formula; system; functional; remark; result
bare Mo(110); "C atom (in CH3Al; bonded to 3 H and Al) of the adsorbed product of the step AlMe2* → AlMe* + Me* (earlier: AlMe3 monomer dissociates at its bond to Me), coverage 0.89 per nm²"; r2SCAN on r2SCAN+rVV10 geometries; the product may have lower forms; net Bader charge of the carbon atom in the ground state -0.76 e
(101) surface of α-cristobalite SiO2 with a single-silanol density of 4.9 nm⁻²; "C atom (in C7H10HfN; bonded to 2 H, N and Hf) of the adsorbed product of the step O-Hf(C5H5)(NMe2)2* → O-Hf(C5H5)(NMeCH2)* + HNMe2 (earlier: HfCp(NMe2)3 binds at O-H and loses NMe2 as HNMe2), at a coverage of 0.61/nm²"; r2SCAN on r2SCAN+rVV10 geometries; the product may have lower forms; "net Bader charge of the carbon atom in the ground state 0.00 e; final-state partial charge on C from Bader analysis, including the charge of the core hole -0.85 e; gain in QTAIM electron population of the adsorbate due to the core hole (exaggerates the charge transfer) 0.13"
bare W(110); "C atom (in C8H8O2Ru; bonded to H, 2 C and Ru; one of 4 alike) of reacted tricarbonyl(1,3-cyclohexadiene)ruthenium (split into C8H8O2Ru (on W) and CO (on W)), coverage 0.88 per nm²"; r2SCAN on r2SCAN+rVV10 geometries; other products may be lower; "net Bader charge of the carbon atom in the ground state -0.05 e; final-state partial charge on C from Bader analysis, including the charge of the core hole -1.21 e; gain in QTAIM electron population of the adsorbate due to the core hole (exaggerates the charge transfer) 0.90; max–min spread in initial-state C 1s chemical shifts among like atoms 0.34 eV"
H–Si(100)(2×1) with one Si–H bond per dimer atom; "C atom (in C2H6In; bonded to 3 H and In; one of 2 alike) of the adsorbed product of the step Si-H* + InMe3 → Si-InMe2* + CH4, at a coverage of 0.85/nm²"; r2SCAN on r2SCAN+rVV10 geometries; the product may have lower forms; "net Bader charge of the carbon atom in the ground state -0.27 e; final-state partial charge on C from Bader analysis, including the charge of the core hole -1.21 e; gain in QTAIM electron population of the adsorbate due to the core hole (exaggerates the charge transfer) 0.34"
pristine (0001) facet of α-phase Al2O3; "C atom (in C4H10AlO; bonded to 3 H and Al, and to Al of the surface) of reacted AlMe2(OiPr) (split into C4H10AlO (on Al and O) and CH3 (on Al)), at a coverage of 0.73/nm²"; r2SCAN on r2SCAN+rVV10 geometries; other products may be lower; "net Bader charge of the carbon atom in the ground state -0.81 e; final-state partial charge on C from Bader analysis, including the charge of the core hole -1.40 e; gain in QTAIM electron population of the adsorbate due to the core hole (exaggerates the charge transfer) 0.15"
clean Si-Co-Si trilayer-terminated CoSi2(111); "C atom (bonded to 3 H and N; one of 6 alike) of intact adsorbed SiH(NMe2)3, at a coverage of 0.91/nm²"; r2SCAN on r2SCAN+rVV10 geometries; "at best metastable, as a reacted form is lower; the hole is probably overscreened in this small cell"; "final-state partial charge on C from Bader analysis, including the charge of the core hole -0.86 e; gain in QTAIM electron population of the adsorbate due to the core hole (exaggerates the charge transfer) 0.42"
clean GaN(10-10) slab; "C atom (in C2H6N; bonded to 3 H and N; one of 2 alike) of the adsorbed product of the step SiMe3(NMe2) → SiMe3* + NMe2*, at a coverage of 1.01/nm²"; r2SCAN on r2SCAN+rVV10 geometries; the product may have lower forms; "net Bader charge of the carbon atom in the ground state 0.38 e; final-state partial charge on C from Bader analysis, including the charge of the core hole -0.76 e; gain in QTAIM electron population of the adsorbate due to the core hole (exaggerates the charge transfer) 0.18"
clean NiAl(110) slab; C atom (bonded to O and Co, and to Ni of the surface) of intact adsorbed Co(CO)3(NO), at a coverage of 1.08/nm²; r2SCAN on r2SCAN+rVV10 geometries; -; "net Bader charge of the carbon atom in the ground state 0.81 e; final-state partial charge on C from Bader analysis, including the charge of the core hole 0.14 e; gain in QTAIM electron population of the adsorbate due to the core hole (exaggerates the charge transfer) 1.02"
gaseous tris(methylcyclopentadienyl)scandium (Sc(MeCp)3); "C atom (bonded to H, 2 C and Sc; C-C 1.41 Å, C-Sc 2.67 Å; one of 6 alike), free molecule"; r2SCAN on r2SCAN+rVV10 geometries; -; "net Bader charge of the carbon atom in the ground state -0.02 e; final-state partial charge on C from Bader analysis, including the charge of the core hole -1.29 e"
pristine (-111) facet of m-HfO2; C atom (bonded to O and 2 C, and to O of the surface) of intact adsorbed acetylacetone (enol), at a coverage of 0.76/nm²; r2SCAN on r2SCAN+rVV10 geometries; at best metastable, as a reacted form is lower; "net Bader charge of the carbon atom in the ground state 1.01 e; final-state partial charge on C from Bader analysis, including the charge of the core hole -0.06 e; gain in QTAIM electron population of the adsorbate due to the core hole (exaggerates the charge transfer) 0.68"
bare Cu(111) slab; C atom (bonded to 2 H, C and Al, and to Cu of the surface) of intact adsorbed AlEt3, at a coverage of 1.14/nm²; r2SCAN on r2SCAN+rVV10 geometries; -; "net Bader charge of the carbon atom in the ground state -0.54 e; final-state partial charge on C from Bader analysis, including the charge of the core hole -1.25 e; gain in QTAIM electron population of the adsorbate due to the core hole (exaggerates the charge transfer) 0.63"
gaseous (benzene)(1,3-cyclohexadiene)ruthenium (Ru(C6H6)(chd)); "C atom (bonded to 2 H and 2 C; one of 2 alike), isolated molecule"; r2SCAN on r2SCAN+rVV10 geometries; -; "net Bader charge of the carbon atom in the ground state 0.10 e; final-state partial charge on C from Bader analysis, including the charge of the core hole -1.05 e"